Calculated properties

cubic SrTiO3 (Pm-3m) with Ge on 6.25% of the Ti sites (1.0×10²¹ cm⁻³) (periodic array of neutral dopants, at the undoped r2SCAN lattice, site symmetry m-3m) was studied in DFT-r2SCAN (remark: not checked against measurements), where its avg. NN bond length at the Ge atom equals 1.910 Å, its Ge off-center displacement equals 0.00 Å and its average distance from the original host atom to its nearest neighbors before substitution equals 1.953 Å.